First-principles data

Within r2SCAN+U and HSE06, triclinic Ti7O13 (P-1, #2) is found to have a frequency of the highest polar LO mode of 847 cm^-1.